Simulation summary

According to PBE0-D3(BJ)//ωB97X-D3(BJ), the gas-phase oxidative addition Rh(C2H4)2(acac) + HCl → RhH(C2H4)2(acac)Cl (acac: acetylacetonate) (remark: the same calculation in ωB97M-V missed its lab check on transition metals' reaction enthalpies) has a reaction enthalpy at 298 K of -1.2 kJ/mol.
At the optB88-vdW//PBE0-D3(BJ) level, the gas-phase reaction CHICO → CHI + CO (remark: not checked against measurements; a ground state's spin is unsure) shows a reaction enthalpy at 298 K of 292.5 kJ/mol.
According to ωB97M(2)//PBE0-D3(BJ), the gas-phase reaction Al(Me-amd)Cl2 → Al(CH3NC(CH3)NCH2)Cl2 + H (Me-amd: N,N'-dimethylacetamidinate) (remark: not checked against measurements) has a reaction enthalpy at 298 K of 375.7 kJ/mol.
At the ωB97M(2)//PBE0-D3(BJ) level, the gas-phase reaction Al(dmap)(CH3)2 → Al(CH3N(CH3)CH2CH(CH2)O)(CH3) + CH4 (dmap: 1-dimethylamino-2-propoxide) (remark: not checked against measurements) shows a reaction enthalpy at 298 K of 113.5 kJ/mol.